Computed values

We ran EV93 on the HfSe₃Tl₂(010) surface [P2₁/m, no. 11] (thickness t = 4.0 Å) and found that its VBM depth below vacuum is 5.12 eV.
We ran MACE-MPA-0 (machine-learned potential) on Ag₅Sn [Cmmm, no. 65] and found that its volume per atom is 19.0 Å3/atom.
We ran r²SCAN on the point defect Hg_Au (4-fold site) in Au₃Ba₂PdZn₄ [P4̄m2, no. 115] (1-in-12 replacement) and found that its a-axis length is 4.662 Å, its lattice parameter c is 10.28 Å, its mean distance between the dopant and its 4 nearest neighbours is 2.673 Å and its volume change per atom is 0.570 %.
We ran HSEsol+SOC on the Mo₅Ta₂(0001) surface [R3̄m, no. 166] (thickness t = 19.3 Å) and found that its work function Φ is 4.03 eV.